Crystal  Space group  Method  Calculated electronic band gap [eV]
ordered Ge0.5Si0.5C  P3m1  PBE0  3.33